Computed values

(0001) surface of β-Si<sub>3</sub>N<sub>4</sub> terminated by NH<sub>2</sub> (6.0 nm⁻²) and NH (6.0 nm⁻²), etch step (*N)2Si(OH)2 + HF(g) → (*N)SiF(OH)2 + *NH (HF breaking the Si-N back bond; once the site has reacted with 1 H2O; the site also has a dative bond to *NH2), A<sub>cell</sub> = 1.50 nm² by RPBE//r2SCAN+rVV10 (remark: not checked against measurements; includes the relief of any strain from the step before; other bonds change too) -> energy of the product state with respect to the non-interacting reactants -1.91 eV
Ta<sub>2</sub>O<sub>5</sub> in non-crystalline form, reaction Ta-O + CH3OH → Ta-OCH3 + H-O of one molecule with one Ta-O bond, scission of a representative 2.03 Å bond, with 6 O around the attacked tantalum and 3 Ta around the leaving oxygen, whose other bonds lie 130° and 135° from it by PBE0-D3(BJ) on r2SCAN+rVV10 geometries (remark: the same calculation in r2SCAN+rVV10 missed its lab check on reaction energies; a learned potential made the glass; other bonds change too; the search is unsure in glasses with a metal; the attacked bond doesn't fully break) -> overall reaction energy from the free gas molecule and guest-free glass to the product (negative if downhill) 1.20 eV
reaction Ir(cyclo[CCH<sub>2</sub>CH<sub>2</sub>CHCHCH<sub>2</sub>CH<sub>2</sub>CH])* → Ir* + cyclo[CCH<sub>2</sub>CH<sub>2</sub>CHCHCH<sub>2</sub>CH<sub>2</sub>CH]* on Ir(211) precovered with 3.7 O per nm², slab cell with a surface area of 1.09 nm² by optB88-vdW//rev-vdW-DF2 (remark: this method puts whole depositions too far uphill) -> ΔE<sub>rxn</sub> (species adsorbed separately) 1.07 eV
elementary step CH<sub>3</sub>NH* → CH<sub>3</sub>N* + H* on the Al/Cu-terminated θ-CuAl<sub>2</sub>(101) surface by r2SCAN+rVV10//rev-vdW-DF2 (remark: not checked against measurements) -> ΔE<sub>rxn</sub> (species adsorbed separately) 0.10 eV
WO<sub>3</sub> in non-crystalline form, reaction W-O + H2S → W-SH + H-O of one molecule with one W-O bond, at one 1.7 Å bond picked for a low product, with the attacked W bonded to 4 O, and the leaving O to 1 W by rev-vdW-DF2 on r2SCAN+rVV10 geometries (remark: the same calculation in r2SCAN+rVV10 missed its lab check on reaction energies; a learned potential made the glass; its cells are open ones, with large voids; the search is unsure in glasses with a metal; the attacked bond doesn't fully break) -> overall reaction energy from the free gas molecule and guest-free glass to the product (negative if downhill) -0.89 eV
splitting of chemisorbed HCHO into adsorbed CH<sub>2</sub> and an oxygen adatom on Al-terminated NiAl(100) by r2SCAN+rVV10//rev-vdW-DF2 (remark: not checked against measurements) -> ΔE<sub>rxn</sub> (species adsorbed separately) -1.36 eV
Ge(111), with one H on each top Ge atom, etch step Cl(g) → Cl (on its neighbour Ge), with the surface's Ge-Ge parted (the first reaction of Cl• near the Ge-Ge back bond of (*Ge)GeCl3; once the site has reacted with 2 HCl), 1.25 nm² cell by HSE06-D3(BJ)//r2SCAN+rVV10 (remark: not checked against measurements; its electronic state is in doubt; without the halogen atom's spin-orbit coupling) -> reaction energy ΔE<sub>r</sub> from the isolated reactants to the product -1.73 eV
loss of one H atom from adsorbed CH<sub>3</sub>NC(CH<sub>3</sub>)NCH<sub>2</sub> to the Co/Si-terminated CoSi<sub>2</sub>(110) surface, leaving CH<sub>3</sub>NC(CH<sub>3</sub>)NCH* and H* by optB88-vdW//rev-vdW-DF2 (remark: not checked against measurements) -> ΔE<sub>rxn</sub> (species adsorbed separately) 0.52 eV
fluorine-passivated Si<sub>0.5</sub>Ge<sub>0.5</sub>(100)-2×1 surface with a single F bonded to every dimer atom, etch step (*Ge)2(*GeF)SiF + F2(g) → (*Ge)(*GeF)SiF2 + *GeF (F2 breaking the Si-Ge back bond), cleavage of the 2.38 Å bond of the Si initially coordinated by F at 1.59 Å and Ge at 2.38, 2.38 and 2.46 Å, cell area 1.22 nm² by HSE06-D3(BJ)//r2SCAN+rVV10 (remark: not checked against measurements; one random arrangement of the alloy) -> energy of the product state with respect to the non-interacting reactants -6.32 eV
amorphous Nb2O5, reaction Nb-O + H2 → Nb-H + H-O of one molecule with one Nb-O bond, at one 3.99 Å bond picked for a low transition state, with the attacked Nb bonded to 6 O, and the leaving O to 2 Nb at angles of 55° and 167° to the bond by rev-vdW-DF2 on r2SCAN+rVV10 geometries (remark: the same calculation in r2SCAN+rVV10 missed its lab check on reaction energies; a learned potential made the glass; other bonds change too; the search is unsure in glasses with a metal; reducing the cations instead may be far more favourable; the attacked bond doesn't fully break; counted from a lower form of the glass) -> overall reaction energy from the free gas molecule and guest-free glass to the product (negative if downhill) 0.41 eV
reaction NiCp(NO)* → Ni(NO)* + (Cp)* on Al-terminated Ni2Al3(10-11) by optB88-vdW//rev-vdW-DF2 (remark: this method puts whole depositions too far uphill; a ligand is bound by another atom than usual) -> ΔE<sub>rxn</sub> (species adsorbed separately) -0.65 eV
the reaction cyclo[C(CH2CH3)CH2CH2CH2CH]* → cyclo[C(CH2CH3)CH2CH2CHCH]* + H* on Al/Ru-terminated RuAl(110) by r2SCAN+rVV10//rev-vdW-DF2 (remark: not checked against measurements; the slab's lower magnetic state isn't used) -> ΔE<sub>rxn</sub> (species adsorbed separately) -0.56 eV
splitting of surface-bound SiICH<sub>3</sub> into surface-bound CH<sub>3</sub> and SiI on the Si-terminated (210) face of HfSi (b shortest, a longest) by optB88-vdW//rev-vdW-DF2 (remark: not checked against measurements) -> ΔE<sub>rxn</sub> (species adsorbed separately) 0.76 eV
SiH<sub>3</sub>CH<sub>3</sub>* → CH<sub>3</sub>* + SiH<sub>3</sub>* on silicon-terminated tetragonal WSi<sub>2</sub>(112) with 18.5 preadsorbed W/nm², slab cell with a surface area of 1.24 nm² by rev-vdW-DF2 (remark: not checked against measurements; an adsorbed state may be short-lived; it may split as it lands; the layer is metastable) -> ΔE<sub>rxn</sub> (species adsorbed separately) -0.93 eV
loss of one H atom from adsorbed CH<sub>3</sub>CH(CH<sub>3</sub>)O to the Si/Ti-terminated Ti<sub>5</sub>Si<sub>3</sub>(0001) surface, leaving CH<sub>3</sub>CH(CH<sub>2</sub>)O* and H* by r2SCAN+rVV10//rev-vdW-DF2 (remark: not checked against measurements; run without spin, with rev-vdW-DF2's change with spin added; the program warned about an electronic state) -> ΔE<sub>rxn</sub> (species adsorbed separately) -0.67 eV
hydrogen loss from adsorbed H<sub>2</sub>O (H<sub>2</sub>O* → OH* + H*) on the Ru(0001) slab carrying 1.9 preadsorbed C5H4Me groups per nm², slab cell with a surface area of 1.59 nm² by rev-vdW-DF2 (remark: not checked against measurements) -> ΔE<sub>rxn</sub> (species adsorbed separately) -0.66 eV